DFT results

## Ni₄SrZn₈ [I4/mmm, No. 139]
r²SCAN results
unscreened intraband plasma energy: 5.29 eV
lowest unscreened intraband plasma energy over electric-field directions: 3.95 eV
first (lowest) plasmon energy: 12.72 eV
negative of the ratio of the real to the imaginary part of the permittivity at 633 nm: 0.14
solar absorptivity of the opaque material: 34 %
VLT (10 nm film): 25 %